compound & system & functional & highest harmonic vibrational frequency [cm⁻¹] \\
\hline
water-solvated [GeF$_2$(H$_2$O)] complex & TPY-3 geometry, singlet spin state & B3LYP-D4/C-PCM with no outer waters & 3778 \\
[Hg(C$_3$H$_2$O$_4$)$_2$(H$_2$O)]2- (solvent: water) & distorted seesaw, singlet, ligand bound by 3 carboxyl O; ligand, in any protonation state: malonate & B3LYP-D4/C-PCM with no outer waters & 3815 \\